{"formula": "Co2NiSi6", "sg": "I4/mmm", "case": "+1.2% isotropic strain within the (001) plane", "xc": "DFT (r2SCAN)", "density of states within about 0.2 eV of the Fermi level [states/eV per atom]": 0.224, "energy relative to the unstrained cell [meV/atom]": 2.751, "mean in-plane stress, positive in tension [GPa]": 2.834}